Calculated properties

We ran GLLB-SC on Si3Sn2C in P321 and found that its average electron effective mass is 0.39 m0.
When ordered Mg0.5Zn0.5Se in P3m1 is calculated with DFT (PBE), the average electron effective mass is 0.13 m0.
When ZrSi4GeN8 in I-4 is calculated with GFN1-xTB (tight binding), the average electron effective mass is 4.13 m0.
When KLaTi2O6 in Fm-3m is calculated with DFT (PBE), the average electron effective mass is 0.58 m0.